DFT results

DD-r2SCAN run on monoclinic HfO2, Ag replacing Hf (AgHf), net spin 1 μB at charge -2 and 0 μB at charge -3 (remark: the host also self-traps holes; such barriers missed their lab check, and real ones can be far lower) finished: activation barrier for capture of a hole at charge -3, Marcus model = 0.98 eV
PBEsol + Boltzmann transport with a constant mean free path run on Mo3 N1 Ni2 (P4132), r2SCAN structure (remark: the same calculation in r2SCAN missed its lab check; may not be converged) finished: ordinary RH at 295 K (low-field limit, negative if electron-like) = 0.743 ×10⁻¹⁰ m³/C
rev-vdW-DF2 on r2SCAN+rVV10 geometries run on InGaZnO4 (amorphous), reaction Zn-O + H2O → Zn-OH + H-O of one molecule with one Zn-O bond, at the bond with the lowest transition state found (remark: barely checked against measurements; a learned potential made the glass; probably about 0.2 eV too low, to judge by coupled cluster on molecules; the search is unsure in glasses with a metal; the molecule may have easier ways to react; the attacked bond doesn't fully break; includes the molecule's move from another atom, where it may react more easily) finished: energy barrier relative to the most stable pre-reaction complex at the bond = 0.37 eV
ωB97M-V//ωB97X-D3(BJ) run on dissociative electron ionisation of isolated Mo(CO)2(NH3) (products: Mo(CO)2, NH3⁺, 2 e⁻) (remark: not checked against measurements; a ground state's spin is unsure) finished: thermodynamic threshold (T = 0 K) = 11.34 eV
HSE run on diamond cubic Si, Zn-Al pair (ZnSi–AlSi), charge 0, spin 1/2, about Cs symmetry, nucleus: Si with 3 Si at 2.32 to 2.37 Å and 1 Zn at 2.39 Å, with the most spin, mean of 2 alike (remark: the cell is far too small for this state; the isotropic part lacks core polarization) finished: ²⁹Si a_iso = -35.9 MHz, axial spin-dipolar term b of the ²⁹Si A-tensor (A∥ = a_iso + 2b) = -17.8 MHz
rev-vdW-DF2 run on H2O adsorbate on a Mo/Si-terminated (110) slab of tetragonal MoSi2 (remark: this method missed its lab check) finished: adsorption energy ΔE_ads (exothermic negative) = -0.72 eV
r²SCAN run on wurtzite-structure AlN containing 8.33 at.% zinc and 4.17 at.% vanadium relative to total cations, stress-free, one quasi-random Al42Zn4V2N48 cell, single domain (remark: the same calculation in r2SCAN+rVV10 missed its lab check) finished: piezoelectric strain coefficient d33 = 5.0 pm/V, piezoelectric strain coefficient d31 = -2.1 pm/V, piezoelectric strain coefficient d15 = -2.4 pm/V, d33,f with in-plane substrate clamping, along c = 3.80 pm/V
HSE06 on r2SCAN+rVV10 geometries run on polar orthorhombic (Pca21) ZrO2 with Si on 6.25% of the cation sites, stress-free, one quasi-random Zr30Si2O64 cell, uniform polarization reversal with the polar and spacer layers swapping roles finished: theoretical bandgap energy (at the transition state) = 5.5 eV
r2SCAN+rVV10 run on low-cristobalite SiO2(101) carrying 4.9 single silanol (≡Si–OH) sites per nm², etch step (*O)2SiF2 + FNO(g) → (*O)SiF3 + *ONO (FNO breaking the Si-O back bond; once the site has reacted with 1 HF), 1.63 nm² cell (remark: charges from the smooth valence density) finished: net Bader charge on the atoms originating from the gas, with the products adsorbed = -0.50 e
HSE06 ΔSCF run on model of the nitrided Si(001)–SiO2 interface, Si atom (bonded to 1 H at 1.50 Å, 1 N at 1.75 Å and 2 Si at 2.33 to 2.35 Å; bonded to the added H; 1.3 Å into the Si from the interface) at a regular Si-Si bond with added 2 H (charge 0; 1.3 Å into the Si from the interface) in a stack (remark: atoms' shifts narrowly missed their lab check; one small model of the interface; the frozen core made Si's shifts 12% too large in test molecules) finished: BE(Si 2p) − mean BE(Si 2p inside defect-free Si) = 0.81 eV
r2SCAN+rVV10//rev-vdW-DF2 run on adlayer of CN on the Si-terminated (110) surface of Mo5Si3, 1.01 nm² cell (remark: not checked against measurements) finished: adlayer formation energy per adsorbate at 1.0 nm⁻², from CH4(g), NH3(g) and H2(g) = 2.22 eV, adlayer formation energy per adsorbate at 3.0 nm⁻², from CH4(g), NH3(g) and H2(g) = 2.31 eV, adlayer formation energy per adsorbate at 5.0 nm⁻², from CH4(g), NH3(g) and H2(g) = 2.66 eV, adlayer formation energy per adsorbate at 6.0 nm⁻², from CH4(g), NH3(g) and H2(g) = 2.78 eV, adlayer formation energy per adsorbate at 7.0 nm⁻², from CH4(g), NH3(g) and H2(g) = 2.87 eV
harmonic transition-state theory on optB88-vdW//rev-vdW-DF2 run on *CH2NCH → *CH2N + *CH on the Si-terminated (112) facet of tetragonal-phase WSi2 (remark: the same calculation in rev-vdW-DF2 missed its lab check on barriers; the surface itself rearranges; the barrier may be too low, as DFT didn't follow the whole path) finished: base-10 logarithm of the per-site reverse rate constant in s⁻¹ at 300 °C and unit coverages = -5.8